First-principles data

Within r2SCAN meta-GGA, an extra O atom in amorphous Ru72B28 (mean over cells) (remark: not checked against measurements; an unconverged hop may be higher; leaves out a cell with no converged saddle; a learned potential made the glass) is found to have a zero-point correction to the activation energy of permeation (from triplet O2 gas) of 0.02 eV.